Simulation summary

Experimentally, LaB6 (CaB6 type, Pm-3m) at ambient pressure has a resistivity of 15 μΩ cm. At the PBEsol level, cubic lanthanum boride LaB6 in Pm-3m (at 10 GPa) shows a room-temperature resistivity of 5.4 μΩ cm.
According to LDA, trigonal ZnSiN2 in P3m1 (at 1.5 GPa) has a harmonic average of the effective mass of holes over crystal directions of 0.702 m0.
According to RPBE, trigonal tantalum niobium carbide Ta3NbC2 in P3m1 (remark: doubtful: it includes the strain energy of another functional's geometry) has a formation enthalpy of -0.63 eV per atom.
According to PBE, V2TlS2 in I4/mmm (remark: doubtful) has an electronic density of states near the Fermi level (within about 0.2 eV) of 0.234 states/eV per atom.
According to PBEsol, Ni3Sn in P63/mmc (remark: doubtful) has an electronic density of states near the Fermi level (within about 0.2 eV) of 0.588 states/eV per atom.
At the PBE+D3 level, β-LiPb in Pm-3m shows a calculated electronic band gap of 0.00 eV.
At the PBE level, ZrTaN2 in P-6m2 shows an electronic density of states near the Fermi level (within about 0.2 eV) of 0.374 states/eV per atom and an avg. Fermi velocity vF of 4.455 10⁵ m/s.
At the PBEsol level, tetragonal yttrium scandium indium nitride YScIn2N4 in I-4m2 (remark: without LO-TO splitting) shows a highest optical phonon frequency at Γ of 522 cm⁻¹.